Simulation summary

[r2SCAN+rVV10 on rev-vdW-DF2 geometries] bare tetragonal SrTiO3(001), SrO-ended, ordered monolayer of the phosphonic acid C6H7O3P (R-PO(OH)2 → RPO3H* + H*, R = phenyl, H* on a surface anion), 3.3 molecules per nm², 1 per cell (remark: not checked against measurements; protons moved, so the layer isn't quite the equation's product): energy of reaction per attached molecule starting from the unfunctionalised substrate and the gas (negative if downhill) = -3.41 eV
[hybrid DFT (HSE06)] Mg substituting for Se in free-standing monolayer 2H-WSe2 (remark: a lower bound, as the guest's own compounds aren't counted; not checked against measurements): E^f[D^0] at the W-rich limit, with hcp Mg as the Mg reservoir = 2.23 eV, E^f[D^0] at the Se-rich limit, with hcp Mg as the Mg reservoir = 3.20 eV
[rev-vdW-DF2] 4H-SiC(0001) surface with 1 ML OH (one per outermost Si atom), ordered monolayer of the aminosilane C10H16F9NSi (O-H* + R-SiMe2(NMe2) → O-SiMe2R* + HNMe2, R = 1H,1H,2H,2H-perfluorohexyl), packing density 2.44 molecules/nm², 1 per supercell (remark: this kind of calculation missed its lab check; on the hexagonally stacked one of this polytype's two terraces; such tilts were far too large): angle between the chain axis and the surface normal = 36 °
[PBEsol on r2SCAN geometries] a-SiO2 with F (reconstructed), one impact of a neutral 25 eV Kr atom, θ = 0°, impact point 0.1 Å from the uppermost Si atom, impact parameter 0.89 Å to an F at +0.8 Å and 0.10 Å to an Si at −0.4 Å relative to the top, Ts = 0 K (remark: not checked against measurements; one trajectory, not a mean; a learned potential made the glass): permanent energy change of the relaxed substrate and any sputtered or scattered species at rest, referenced to the unbombarded substrate and free projectile = 5.14 eV
[BEEF-vdW on rescaled rev-vdW-DF2 geometries] out-diffusion of F at the hexagonal MoSi2(10-11) surface terminated by Si, initial state: most stable site 2.15–4.3 Å deep, final state: most stable subsurface site down to 2.15 Å, moving atom: the most weakly adsorbed of 4 F per cell (5.6 nm⁻²), others remain adsorbed (remark: not checked against measurements; metastable, as a structure with a displaced host atom lies lower; the saddle leads to a state with a displaced host atom; not the effective barrier, as the route passes a lower minimum that would trap the atom): ETS − EIS without zero-point energy = 0.17 eV
[r2SCAN+rVV10//rev-vdW-DF2] the reaction SiH2Cl2* → SiH2Cl* + Cl* on Si-terminated CoSi2(111) precovered with 1.3 iPr-amd per nm², 1.49 nm² cell, iPr-amd: N,N'-diisopropylacetamidinate (remark: not checked against measurements): reaction energy at infinite separation of the adsorbed species = -1.17 eV
[r2SCAN-D4//ωB97X-D3(BJ)] gas-phase reaction of CoCl2 with SiH2Cl2 giving the oxidative-addition product Co(SiH2Cl)Cl3 (remark: the same calculation in ωB97M-V missed its lab check on activation energies): activation enthalpy at 298 K (from separated reactants, sextet path) = 301.1 kJ/mol
[DFT (r2SCAN)] La substituting for Nb in amorphous Ni60Nb40, mean of the per-site values (remark: a learned potential made the glass): Bader effective charge of La, positive for electron loss = 0.95 e, Bader atomic volume of La = 19.0 Å^3, on-site magnetic moment of La = 0 Bohr magnetons, dNN of La = 2.68 Å
[r2SCAN on HSE06 geometries] wurtzite AlN in P63mc, Ca on Al's site next to Si on Al's site, charge +1, spin 1/2, about C1 symmetry, nucleus: Al with 4 N at 1.86 to 1.90 Å, 1.9 Å from the atom with the most spin, the higher in isotropic coupling's size of 2 such (remark: the isotropic part lacks core polarization): isotropic hyperfine parameter a for ²⁷Al = -26.7 MHz, ²⁷Al anisotropic hyperfine constant b (A∥ = a + 2b) = 0.56 MHz
[DFT (r2SCAN)] amorphous InGaZnO_x (In/Ga/Zn molar ratio 2/1/2), Ga atom (bonded to 4 O at 1.83 to 1.88 Å), quenched sample no. 7, free of defects (remark: such values missed their lab check; a learned potential made the glass): ⁷¹Ga NMR quadrupolar coupling parameter C_Q = 16.5 MHz, asymmetry parameter η of the electric field gradient tensor = 0.42
[hybrid DFT (HSE06)] monoclinic ZrO2 in P21/c, (Cl(O)–Nb(Zr)) defect complex, charge 0, spin 1, on the O site with 3 Zr at a mean 2.09 Å, about C1 symmetry, nucleus: Nb with 6 O at 2.11 to 2.24 Å and 1 Cl at 2.36 Å, part of the defect and with the most spin (remark: transition-metal guests' couplings missed their lab check; much of the isotropic part may be the PAW potential's error; the PAW potential put a test molecule's isotropic part far off; the orbital term is left out, and may be large): ⁹³Nb Fermi contact hyperfine coupling a_iso = -236 MHz
[DFT (r2SCAN)] NiSi2 in Fm-3m, Mn on Ni's site, rich limits set by the pure elements or spontaneous vacancies, ignoring other compounds (remark: not checked against measurements): dissolution energy of Mn from bulk Mn (Ni-rich) = -0.97 eV, dissolution energy of Mn from bulk Mn (Si-rich) = -1.31 eV
[HSE06 on r2SCAN geometries] amorphous indium zinc oxide with an atomic In:Zn ratio of 1:3, Zn atom (bonded to 4 O at 1.96 to 2.04 Å) (the higher in coupling of 2 such), quenched sample no. 6, free of defects (remark: such values missed their lab check; a learned potential made the glass): ⁶⁷Zn quadrupolar coupling constant C_Q = 11.7 MHz
[rev-vdW-DF2] reaction Pt(CH3)2(CO)2* → Pt(CH3)(CO)2* + CH3* on Si-terminated PtSi(011) (axes b < a < c) precovered with 15.8 Si per nm², lateral cell area: 1.58 nm² (remark: the barrier may be too high, as the path starts above the reactants' lowest state; the surface itself rearranges; the search may have missed a lower arrangement of the layer): dTS(Pt-C), breaking bond = 2.27 Å, abs(ν_imag) at the TS, rigid slab = 116 1/cm, q_Bader(ads) at the TS = -0.90 e, ZPE correction to the forward barrier = -0.04 eV
[transition-state theory on RPBE//r2SCAN+rVV10] β-Si3N4(0001) with 6.0 NH2 and 6.0 NH per nm², reaction N-H* + N-Ti(NMe2)3* → (N)2Ti(NMe2)2* + HNMe2 (later ligand exchange; following N-H* + Ti(NMe2)4 → N-Ti(NMe2)3* + HNMe2; the grafted Ti is bonded to one NH of the surface), 1.50 nm² cell (remark: r2SCAN+rVV10 missed its lab check on barriers; may be largely strain): log10 of the first-order rate constant for barrier crossing in 1/s at 100 °C = -6.5, log10 of the first-order rate constant for barrier crossing in 1/s at 200 °C = -2.4, log10 of the first-order rate constant for barrier crossing in 1/s at 300 °C = 0.2, log10 of the first-order rate constant for barrier crossing in 1/s at 400 °C = 2.1
[DFT (r2SCAN)] O vacancy with added H and OH near the interface of SiO2 on Si0.5Ge0.5(001) strained to Si, Si0.5Ge0.5 side of interface 1, d = 0.3 Å (remark: one site in one model; a lower structure may be missing; not checked against measurements): binding energy (positive if bound) relative to a free H atom and a free OH radical (charge 0 before and after) = 6.67 eV, binding energy (positive if bound) relative to a free H atom and a free OH radical (Fermi level at the VBM of Si0.5Ge0.5) = 6.67 eV, binding energy (positive if bound) relative to a free H atom and a free OH radical (Fermi level at mid-gap of Si0.5Ge0.5) = 6.67 eV, binding energy (positive if bound) relative to a free H atom and a free OH radical (Fermi level at the CBM of Si0.5Ge0.5) = 6.67 eV
[optB88-vdW on rev-vdW-DF2 geometries] bare Ag(111), ordered monolayer of the phosphonic acid C11H25O4P (R-PO(OH)2 → RPO3H* + ½ H2, R = 11-hydroxyundecyl), 4.63 molecules per nm², 1 per cell (remark: not checked against measurements): energy of reaction per attached molecule starting from the unfunctionalised substrate and the gas (negative if downhill) = -2.55 eV
[RPBE//rev-vdW-DF2] the reaction IrO(Cp)* → Ir(Cp)* + O* on Ir(100) (remark: an adsorbate's ring lies on the surface, and has nearly left its metal): transition-state energy relative to the adsorbed reactant = 0.84 eV
[ωB97X-D3(BJ)] the reactant complex of the gas-phase ligand exchange ScBr3 + SiH2Cl2 → ScHBr2 + SiHBrCl2, singlet: r(Si–Br) for the bond made in the reaction = 3.43 Å, Mayer bond index of the Si-Br bond that the reaction creates = 0.07
[HSE06 ΔSCF on r2SCAN geometries] alpha-Al2O3 in R-3c, (Y(Al)–Zr(Al)) defect complex, charge +1, atom: Y with 9 O at 2.05 to 2.99 Å, part of the defect (remark: such values missed their lab check, which had only other elements): ΔEB(Y 3d) relative to Y_Al (q = 0) = 0.51 eV
[transition-state theory on PBEsol with r2SCAN+rVV10's prefactor] F on 1L 1T-HfSe2 (one adsorbed atom) (remark: the same calculation in r2SCAN+rVV10 missed its lab check on barriers): per-path rate constant for hopping in the lowest-barrier direction at 25 °C = 0.085 s⁻¹, per-path rate constant for hopping in the lowest-barrier direction at 100 °C = 49 s⁻¹, per-path rate constant for hopping in the lowest-barrier direction at 250 °C = 68000 s⁻¹, per-path rate constant for hopping in the lowest-barrier direction at 400 °C = 3.8e+06 s⁻¹
[r2SCAN+rVV10] pristine Mo(110) slab, band of the rock of CH3 bonded to C (mixed with the wag of CH2 bonded to C and three Mo; C-C stretch of CH3 bonded to C; the higher in wavenumber of 2 such; one mode per cell) at the reacting site before the step Et* → CH2=CH2* + H* (earlier: Et is adsorbed alone), A_cell = 1.1 nm²: relative weight of the specified vibration in the band = 52 %
[r2SCAN+rVV10//rev-vdW-DF2] reaction Ru(Me-amd)2(CO)2* → Ru(CH3NC(CH3)NCH2)(Me-amd)(CO)2* + H* on Ru(0001), Me-amd: N,N'-dimethylacetamidinate (remark: the same calculation in rev-vdW-DF2 missed its lab check): transition-state energy relative to the adsorbed reactant = 0.45 eV, apparent activation barrier, referenced to the gas-phase reactant = -5.08 eV
[HSE06 + one-dimensional multiphonon theory] sinoite (Si2N2O), Fe(Si), μ_tot(q = 0) = 4 μB, μ_tot(q = -1) = 5 μB (remark: from an extrapolated curve; near or past the s-wave limit, so it only shows fast capture; such values missed their lab check badly, and real capture can be far faster): hole capture cross section by direct multiphonon emission at 300 K for the defect in charge state -1 = 1.1e-13 cm², hole capture cross section by direct multiphonon emission at 150 K for the defect in charge state -1 = 2e-13 cm², hole capture cross section by direct multiphonon emission at 450 K for the defect in charge state -1 = 8.9e-14 cm², direct multiphonon rate coefficient for hole capture at T = 300 K into the defect with initial charge q = -1 = 8.8e-07 cm³/s, activation energy of the hole capture cross section near 300 K for charge state -1 = -0.02 eV